| Crystal | Space group | Case | Theory | Remark | Result |
|---|---|---|---|---|---|
| MoSi7C8 | R3m | - | GGA-PBEsol | - | density of states within about 0.4 eV of the Fermi energy 0.140 states/eV per atom |
| BaSrZr2O6 | I-42m | Nb_{Zr}, substituted fraction x = 1/8 | GGA-PBEsol | doubtful: the moment doesn't fit the electron count, so bands are partly filled on this k-mesh | net spin magnetisation per cell 0.555 μ_B; maximum local spin moment 0.147 μ_B |
| Li3Zn2SbO6 | C2/m | (010) surface, 4.6 Å film | PBE0@PBE | - | conduction band minimum below the vacuum level 2.74 eV |
| TeSe (110) surface | P4/mmm | slab thickness = 14.3 Å | optB88-vdW | - | surface energy γ 0.34 J/m2 |